Calculated properties

formula, symmetry, method, remark, result
Fe3CoPdNi, P4mm, EAM (force field), doubtful: it relaxed to a cell whose proportions differ from the given one's by over 8%, lowest optical phonon at the zone centre (negative if imaginary) 117.9 cm⁻¹
CaCo2Ge2, I4/mmm, HSE06 hybrid DFT, -, volume 16 Å³ per atom